DFT results

We ran r2SCAN meta-GGA on PtGa (P6_3/mmc) and found that its G is 45 GPa and its modulus of elasticity is 123 GPa.

We ran r2SCAN meta-GGA on MgNiInTaO6 (R3) and found that its G is 81 GPa and its modulus of elasticity is 211 GPa.

When Ca2BiScO6 (P2_1/c) is calculated with DFT (PBEsol), the G is 76 GPa and the modulus of elasticity is 193 GPa.

When ThPt12 (R-3m) is calculated with r2SCAN meta-GGA, the G is 83 GPa and the modulus of elasticity is 223 GPa.

When Pt3Cu2 (P3m1) is calculated with r2SCAN meta-GGA, the G is 76.1 GPa and the modulus of elasticity is 205 GPa.

We ran r2SCAN meta-GGA on Sc3GeN3 (P4/mmm) and found that its G is 40 GPa and its modulus of elasticity is 109 GPa.

When NiCoTe4 (P2/m) is calculated with r2SCAN meta-GGA, the G is 31 GPa and the modulus of elasticity is 79 GPa.

When Rb3LiHf11Te24 (P-1) is calculated with r2SCAN+rVV10, the G is 16 GPa and the modulus of elasticity is 40 GPa.